m-HfO2(-111) with surface chlorine in both bridging (6.9 nm⁻²) and terminal (2.3 nm⁻²) positions, reaction Mo(PhEt)2 → Mo(PhEt)* + PhEt (Mo(PhEt)2 = bis(ethylbenzene)molybdenum), 1.31 nm² surface unit cell / r2SCAN+rVV10 (remark: includes the strain of a crowded layer) / length of the new Mo-Cl bond in the product 2.48 Å